Calculations on Ni₂Cu₂Zn₃Ge (Pn-3m) with r2SCAN+rVV10 yield an incompressibility of 160 GPa.
Calculations on Cr₂MoO₆ (P4₂/mnm) with r2SCAN+U yield a shear modulus G of 109 GPa and a Young's modulus E of 282 GPa.
Calculations on RaSnO₃ (P6₃/mmc) with HSE06 yield a calculated electronic band gap of 3.3 eV.
With r²SCAN, we obtain for Ti₁₀O₁₉ (P-1) a cell volume per atom of 10 Å³ per atom.
Calculations on (H₃O)₂(NO₂)(NO₃)₃ (P1) with r2SCAN+rVV10 yield a density of 1.73 g/cc, a decomposition energy (negative if stable) of 28 meV per atom and a cohesion energy of 3.61 eV per atom.
Calculations on BaSr₂Nb₆F₂₀ (C2/c) with PBEsol yield a formation enthalpy of -3.1 eV per atom.
Calculations on Lu₄BiTa₁₁O₃₆ (P-1) with r2SCANh yield a cell volume per atom of 12 Å³ per atom.
Calculations on Sc₂ZrTaOs₄ (P4/mmm) with r²SCAN yield a density of 14.12 g/cc, a decomposition energy (negative if stable) of -6 meV per atom, a cohesion energy of 7.36 eV per atom and a D(EF) of 0.25 per eV per atom.